Sr2Pd3Sb3 in Immm, 121Sb Mössbauer parameters
functional: r²SCAN+rVV10
site-averaged isomer shift δIS (rel. to InSb): 1.15 mm/s

PbTe3 in I4/mmm
functional: r²SCAN+rVV10
interband contribution to ε2 at 0.5 eV: 26
interband contribution to ε2 at 0.75 eV: 33
interband contribution to ε2 at 1 eV: 12
interband contribution to ε2 at 1.25 eV: 9.0
interband contribution to ε2 at 1.5 eV: 8.4
interband contribution to ε2 at 2 eV: 29

In5Bi in R32
functional: DFT-r2SCAN
Bi 6p electron count per atom (filled states): 3.0
Bi 6p-band center vs. EF (occupied states): -2.78 eV

Sr2Au3Zn6 in P-62m
functional: DFT-r2SCAN
Re(ε) at 633 nm: -17
absorptive part ε2 of the complex permittivity for 633 nm light: 16

Sm2SiO4Te in P21/c
functional: DFT-r2SCAN
Sm 5d electron count per atom (filled states): 1.4
occupied Sm 5d band center relative to the valence band maximum: -4.38 eV
Si 3p electron count per atom (filled states): 0.8
occupied Si 3p band center relative to the valence band maximum: -6.60 eV
O 2p electron count per atom (filled states): 5.0
occupied O 2p band center relative to the valence band maximum: -4.99 eV

CeOsGe3 in I4mm
functional: DFT-r2SCAN
Bader volume averaged over Ce sites: 20.9 Å³
Bader volume averaged over Os sites: 22.5 Å³
Bader volume averaged over Ge sites: 18.4 Å³

Mo5Sb4 in I4/m
functional: DFT-r2SCAN
absorption cross section per particle volume (C_abs/V) for a small sphere immersed in water, 400 to 700 nm: 9.5 μm²/μm³
absorption cross section per particle volume (C_abs/V) for a small sphere immersed in water, 700 to 1350 nm: 4.7 μm²/μm³

Sr2Ag2Al in Fdd2
functional: DFT-r2SCAN
electronic DOS at the Fermi energy: 0.77 per eV per atom

YIrAl2 in Cmcm
functional: DFT-r2SCAN
density of states at the Fermi level with spin-orbit coupling: 0.57 per eV per atom
cohesive energy per atom with spin-orbit coupling (SOC): 5.34 eV per atom

Ta3V3Ir2 in Pmm2
functional: DFT-r2SCAN
absorption cross section per particle volume (C_abs/V) for a small sphere immersed in water, 400 to 700 nm: 10 μm²/μm³
absorption cross section per particle volume (C_abs/V) for a small sphere immersed in water, 700 to 1350 nm: 3.0 μm²/μm³

Ti3Ni7As4 in C2/m
functional: DFT-r2SCAN
optical reflectivity R at 450 nm: 52 %
optical reflectivity R at 550 nm: 54 %
optical reflectivity R at 633 nm: 55 %
optical reflectivity R at 650 nm: 55 %

K2LaYS4 in P2/m
functional: DFT-HSE06
calculated band-gap energy: 3.32 eV

Rb2NaAuF6 in I4/m
functional: r²SCAN shifted to the HSE06 gap
ordinary refractive index at 589 nm: 1.60
refractive index along the c axis at 589 nm: 1.48

Li2SrUTe4 in P2/m
functional: r²SCAN+rVV10 shifted to the HSE06 gap
refractive index at 589 nm at 52° to the c axis: 2.84
nb(589 nm): 3.01
589 nm refractive index along an indicatrix axis inclined at 32° to a: 3.12

KTl2ReCl8 in P2/m
functional: r²SCAN+rVV10
saturation magnetization: 0.068 T
P(EF): 100 %

Cs2Sn(PO4)2 in P-3
functional: DFT-r2SCAN
density-of-states mass of conduction electrons: 0.59 m_0
effective density of states in the conduction band at 300 K: 1.1e+19 cm^-3
energy difference between the first and second conduction bands: 1.19 eV
mh: 11 m_0
hole DOS effective mass: 20 m_0
Nv at 300 K: 2.2e+21 cm^-3

Mg3HfPd4 in P4/mmm
functional: DFT-r2SCAN
volume per atom: 16.5 Å³/atom

CePu3Br8 in C2/m
functional: r²SCAN+rVV10
calculated energy gap including spin-orbit interaction: 0.00 eV

Li5OsO5 in C2/m
functional: DFT-r2SCAN
mean Os spin magnetic moment including the spin polarization it induces: 2.57 μB

LaPdAg in Pnma
functional: DFT-r2SCAN
size of the Pd NMR quadrupolar coupling CQ: 183 MHz
max. NQR freq. (Pd): 49.8 MHz
Vzz(Ag): -1.72 ×10²¹ V/m²
asymmetry parameter of the electric field gradient at Ag: 0.40

Ni2ScGeO6 in P1
functional: DFT-HSE06
calculated min. direct gap: 2.20 eV

BaNi2Si2 in P4/nmm
functional: DFT-r2SCAN
Bader volume averaged over Ba sites: 25.9 Å³
Bader volume averaged over Ni sites: 17.1 Å³
Bader volume averaged over Si sites: 17.9 Å³

CuNb4S8 in P63/mmc
functional: DFT-r2SCAN
interband contribution to ε2 at 0.5 eV: 33
interband contribution to ε2 at 0.75 eV: 11
interband contribution to ε2 at 1 eV: 4.4
interband contribution to ε2 at 1.25 eV: 4.7
interband contribution to ε2 at 1.5 eV: 2.2
interband contribution to ε2 at 2 eV: 2.3

Ag2SnAsSe4 in P1
functional: DFT-r2SCAN
density of states at the Fermi level with spin-orbit coupling: 0.46 per eV per atom

CrPt2Cu in P4/mmm
functional: DFT-r2SCAN
free-carrier plasma energy without interband screening: 5.07 eV
lowest of the three principal unscreened plasma energies: 4.73 eV
lowest volume plasmon energy Ep: 22.16 eV
plasmonic FOM (−Re ε/Im ε) at 633 nm: 0.21
solar absorptance at zero transmittance: 35 %
luminous transmittance of a 10 nm thick film: 16 %

SrRuIrO6 in P312
functional: DFT-r2SCAN
incompressibility: 102 GPa

Pd7Bi2 in P4_2/mnm
functional: DFT-r2SCAN
volume per atom: 17.0 Å³/atom

Sc4AlC2Sb in P-6m2
functional: DFT-r2SCAN
shear elastic modulus: 65.8 GPa
Young modulus: 162 GPa
lateral contraction ratio ν: 0.23
mass per unit volume: 4.10 g/cm3
K: 99.2 GPa
Ranganathan–Ostoja-Starzewski anisotropy index: 0.07

CaMg8Ir4 in I4/mmm
functional: DFT-r2SCAN
mean Bader charge on calcium atoms: 1.35 e
mean Bader charge on magnesium atoms: 1.44 e
mean Bader charge on iridium atoms: -3.22 e

Pd3Ag2Zn in Cmmm
functional: DFT-r2SCAN
interband contribution to ε2 at 0.5 eV: 19
interband contribution to ε2 at 0.75 eV: 16
interband contribution to ε2 at 1 eV: 24
interband contribution to ε2 at 1.25 eV: 27
interband contribution to ε2 at 1.5 eV: 24
interband contribution to ε2 at 2 eV: 17

Ca3H5Br in Cmcm
functional: DFT-r2SCAN
effective mass of electrons: 0.77 m_0

Fr2KGa3F12 in R-3m
functional: DFT-r2SCAN
density-of-states mass of conduction electrons: 0.49 m_0
effective density of states in the conduction band at 300 K: 8.5e+18 cm^-3
energy difference between the first and second conduction bands: 3.21 eV
mh: 22 m_0
hole DOS effective mass: 23 m_0
Nv at 300 K: 2.8e+21 cm^-3